Calculated properties

crystal & symmetry & functional & volume [Å³ per atom] \\
\hline
TiSeF8 & P2_1/c, no. 14 & DFT-r2SCAN & 15 \\
ordered CuTe0.2S0.8 & Pm, no. 6 & DFT-r2SCAN & 18 \\